Calculated properties

Li4Zn4P3N (P-43m, #215) by DFT (PBEsol) (remark: doubtful: the cell and its end members may not have kept one structure) -> mixing energy relative to LiZnP and LiZnN in the F-43m structure 66.81 meV per atom